At the r2SCAN level, the (112) orthorhombic Mg3B2N4 surface in Ccce, #68 shows a surface energy γ of 0.90 J/m².
According to r2SCAN, the (10-1) monoclinic Sn3As2O surface in Cm, #8 has a surface energy γ of 0.29 J/m².